Simulation summary

SiO₂ film on the Si(111) substrate, Si atom (bonded to 1 H at 1.47 Å and 3 O at 1.63 to 1.65 Å; 1.6 Å from the defect's centre; 2.6 Å into the amorphous SiO2 from the interface) at an O dangling bond (backed by one Si) (charge 0; spin moment 1 μB; 4.2 Å into the amorphous SiO2 from the interface) in a stack by HSE06 ΔSCF (remark: atoms' shifts narrowly missed their lab check; one small model of the interface; the mean of any spin-split line; atoms move off their sites; the defect has rebonded away from its first site; the frozen core made Si's shifts 12% too large in test molecules) -> core-level Si 2p binding-energy shift (relative to the same atom without the defect) 1.40 eV